Crystal  Symmetry  Method  Result
SrAg₄Au₂  Cmmm  r²SCAN  average partial charge on strontium by Bader partitioning 1.46 e; average partial charge on silver by Bader partitioning 0.00 e; average partial charge on gold by Bader partitioning -0.74 e
Ta₃Ru  P4/mmm  r²SCAN  reflectance at a wavelength of 450 nm 52 %; reflectance at a wavelength of 550 nm 54 %; reflectance at a wavelength of 633 nm 57 %; reflectance at a wavelength of 650 nm 58 %
RuZnSn  I4/mmm  r²SCAN  Ru–Zn nearest-neighbor distance 2.57 Å; Ru–Sn nearest-neighbor distance 2.78 Å
Y₄Rh₂Zn  P4/mmm  r²SCAN  Y-4d N(EF) per eV per Y atom 0.91; Rh-4d N(EF) per eV per Rh atom 0.30; Zn-3d N(EF) per eV per Zn atom 0.014
RaAlSi4O3N5  Cmc21  r²SCAN  Ra-site Vzz 45.1 ×10²¹ V/m²; (Vxx − Vyy)/Vzz at the Ra site 0.04; Al-site Vzz -3.17 ×10²¹ V/m²; (Vxx − Vyy)/Vzz at the Al site 0.66; size of the Al NMR quadrupolar coupling CQ 11.2 MHz; highest-frequency Al NQR line 3.15 MHz
Y₂ScPd₅Al₂  P4/mbm  r²SCAN  calculated bandgap energy 0.0 eV
Na2PbGeCl6  R3  r2SCAN+rVV10  ab-plane hole mass 1.1 m_0; hole mass parallel to the c-axis 1.4 m_0
CaPdZn₄  F4̄3m  r²SCAN  mean Bader atomic volume of calcium 12.3 Å3; mean Bader atomic volume of palladium 22.0 Å3; mean Bader atomic volume of zinc 15.2 Å3